DFT results

Task: estimate the PBEsol result for V5Te8 (C2/m).
Answer: near-Fermi-level density of states (DOS, window half-width ≈ 0.4 eV) 0.766 states/eV per atom, spin polarisation of the electronic states near the Fermi level 33.71 % and maximum spin magnetic moment on a single atom 1.632 μ_B

Task: estimate the SG4 result for MoRu2RhAl2 (P4mm).
Answer: cell volume per atom 13.5 Å3/atom